Computed values

Ge3Ta2 in C2/m, monoclinic was studied in r2SCAN, where its volume per atom equals 16.5 Å3/atom.